N dangling bond (backed by three Ga) with added H near the interface of SiO2 on the polar faces of GaN, 1.1 Å deep in GaN, interface 2, N-face (000-1) GaN/SiO2 / HSE06 (remark: one site in one model; shallow levels aren't counted; a lower structure may be missing) / stable charge across the gap of GaN: 0.00 e